DFT results

W [Im-3m], randomly placed Ir atoms on W sites, defect-to-lattice-site ratio 12.0:100; DFT (PBEsol); typical spacing from one iridium atom to the closest other iridium atom: 2.85 Å; typical nearest-neighbor distance from Ir to W: 2.66 Å; typical spacing from one tungsten atom to the closest other tungsten atom: 2.67 Å